Calculated properties

r2SCAN+rVV10 predicts that a 2-atom Ru cluster on α-cristobalite SiO2(101) with 4.9 single silanols per nm² (lowest form found, unreacted with the surface) (remark: this method missed its lab check; rests on an intact structure that is metastable against reacting with the surface) has an energy per atom relative to the bulk metal of 4.63 eV and a binding energy per atom against free atoms (positive if bound) of 2.04 eV.
r2SCAN+rVV10 gives Mo_6 on Si(111) terminated with 1 ML CH3, counted as one CH3 per top Si atom (most stable structure located, not reacted with the substrate) (remark: this method missed its lab check; rests on an intact structure that is metastable against reacting with the surface) an energy per atom relative to the bulk metal of 3.20 eV, a binding energy per atom against free atoms (positive if bound) of 2.79 eV, an energy to split into adsorbed clusters of 4 and 2 atoms of 5.22 eV and an energy to split into adsorbed clusters of 3 and 3 atoms of 6.93 eV.